Simulation summary

GGA-PBEsol predicts that SrRbCl2Br (P4/mbm, tetragonal) has a computed electronic band gap of 4.6 eV.
SCAN+rVV10 gives the (10-10) facet of Y3PTe2 (P-3m1, trigonal) (7.1 Å slab) a computed electronic band gap of 0.0 eV.